Ti4CuGa11 (I4/mmm), (211) surface by r2SCAN → surface energy 1.1 J/m²
Sc8SnTe7 (P-6m2) by a learned potential, on a structure that the potential relaxed and DFT didn't → volume by a learned potential, on a structure that it relaxed and DFT didn't 25.17 Å³ per atom, formation energy by a learned potential, on a structure that it relaxed and DFT didn't -1.249 eV per atom, energy above rivals by a learned potential, on a structure that it relaxed and DFT didn't 14 meV per atom
Ru2TeS3 (R3), (01-12) surface by r2SCAN+rVV10 → surface energy 1.3 J/m²
Na7Be8MnSiO4(AsO4)7 (C2) by r2SCAN → bulk modulus 71 GPa
Sr4MnTi3O12 (Im-3m) by r2SCAN+U → largest atomic moment 2.58 μB, magnetisation 0.00 T, lead of parallel spins over the best other order -3 meV per magnetic atom
alpha-Fe2O3 (R-3c) by HSE06 → energy of formation -1.8 eV per atom [expt.: formation enthalpy = -822.2 kJ/mol (trigonal, 293 K)]
HgNiPt3O8 (R-3m) by r2SCAN+U → shear modulus 51 GPa, Young's modulus 132 GPa
Lu2Y2C3 (I-4) by r2SCAN+rVV10 → net moment 0.0 μB per atom
Ti3Mo4 (R-3m), (01-15) surface by r2SCAN → work function 3.6 eV
Li3TlGa2O6 (Cmc21) by r2SCAN+rVV10 → energy above competing phases 28 meV/atom
SrY3Si4 (Pmmn) by r2SCAN → mean surface energy of the equilibrium shape 0.63 J/m², share of the equilibrium shape on its main form of face 55 %, flatness of the equilibrium shape 2.4, elongation of the equilibrium shape 1.28, sphericity of the equilibrium shape 0.75, formation energy of a 5 nm particle -0.645 eV per atom
TiAg3 (I4/mmm), no spin by r2SCAN → volume 17 Å³ per atom
SrYScO4 (Pnma) by DD-RSH-CAM with spin-orbit coupling → calculated band gap 6.5 eV
Cd3(BO3)2 (Pnnm) by r2SCAN → bulk modulus 128 GPa
ZnBr2 (R-3m) by HSE06 → calculated band gap 4.4 eV
Sb(SeO3)F3 (P-1) by vdW-DF-cx → barrier to sliding 1.43 meV/Å², barrier to sliding, at the harder gap if there are two 1.71 meV/Å²